Computed values

formula  symmetry  system  functional  remark  result  experimental value
Pd  Fm-3m  -  DFT-PBE  -  a-axis length 3.941 Å; D_calc 11.54 g cm⁻³; mean nearest-neighbour distance 2.787 Å  a = 3.89 Å (cubic), density = 12 g/cm³ (cubic, 293 K)
monoclinic GaInP2  Cm, monoclinic  +1.5% uniaxial deformation along [100]  DFT-PBEsol  -  hole effective mass (harmonic mean over directions) 0.171 m_e  -
monoclinic Al2CuPt  P21, monoclinic  -  SevenNet-0 (machine-learned potential)  -  mean atomic volume 14.4 Å³/atom  -
rhombohedral TiCo  R-3m, rhombohedral  -  DFT-PBEsol  doubtful  density of states within about 0.2 eV of the Fermi energy 1.033 states/eV per atom  -
NbWV2O8  P2/m  +0.75% uniaxial strain along [100]  DFT-PBE  -  longest O bond length in the first coordination shell 2.032 Å; mean transverse strain ε_trans -0.295 %  -
monoclinic AlGa2InAs4  Cm, monoclinic  keeping the InGa2AlP4 lattice  DFT-PBEsol  -  computed min. direct gap 0.687 eV  -
orthorhombic CdGa2Se4 (cadmium gallium selenide)  Fmm2, orthorhombic  -  DFT-PBEsol  -  D_calc 5.380 g cm⁻³; mean nearest-neighbour distance 2.465 Å  CdGa2Se4 (defect chalcopyrite, I-4): density = 5.32 g/cm³
rhombohedral Ni3Co2Si10  R-3m, rhombohedral  +1.5% uniaxial deformation along [0001]  DFT-PBE  -  computed energy band gap 0.00 eV  -